HISS+SOC predicts that Pb₂Sn₂S₃Se (110) in No. 99 (5.9 Å film) has a calculated band gap of 2.02 eV.

r²SCAN+rVV10 predicts that the (112̄0) facet of vanadium cobalt nickel silicide (VCo₂NiSi₅) in No. 156 (3.8 Å film) has a calculated band gap of 0.00 eV.

HSE06 predicts that the (100) facet of potassium cadmium tin sulfide (K₂CdSnS₄) in No. 82 (14.5 Å film) has a calculated band gap of 2.88 eV. In experiments on bulk K2CdSnS4 (monoclinic), the band gap is 2.2 eV.

HSE06 predicts that lanthanum nickel silicide (La₂Ni₃Si₂) in No. 12 has a calculated band gap of 0.00 eV.

HSE06 gives the (010) facet of lanthanum yttrium antimonide (LaY₅Sb₆) in No. 12 (13.1 Å film) a calculated band gap of 0.00 eV.

r²SCAN+SOC predicts that the (001) facet of Ag-Sn compound Ag₈Sn in No. 139 (4.1 Å film) has a calculated band gap of 0.00 eV.

HSE06 gives potassium gold chloride (KAuCl₂) in No. 12 a calculated band gap of 5.04 eV.

HSE06 predicts that LaPt₂B₂C (100) in No. 139 (9.6 Å film) has a calculated band gap of 0.00 eV. In experiments on bulk LaPt2B2C (LuNi2B2C type, I4/mmm), the band gap is 0 eV (a metal, no gap).

LDA gives the (101) facet of Ta-Pt compound TaPt in No. 123 (13.8 Å film) a calculated band gap of 0.00 eV. In experiments on bulk TaPt (phase not stated), the band gap is 0 eV (a metal, no gap).

PBEsol predicts that the (010) facet of zirconium titanium molybdenum carbide (ZrTiMo₂C₄) in No. 12 (6.2 Å film) has a calculated band gap of 0.00 eV.

HSE06 predicts that the (100) facet of Ta-Nb-W compound Ta₂NbW₅ in No. 139 (6.8 Å film) has a calculated band gap of 0.00 eV.

HSE06 predicts that the (100) surface of AuAg4In in Cmmm (6.1 Å film) has a calculated band gap of 0.00 eV.